Simulation summary

formula  system  theory  remark  E(0/-1) − EV, with EV of Si [eV]
SiO2 on (001) silicon (model 3)  Si dangling bond (backed by three Si, a centre of the Pb family) with B in place of the Si near the interface, Si side of interface 1, d = 0.9 Å  HSE06  one site in one model; this method missed its lab check  1.11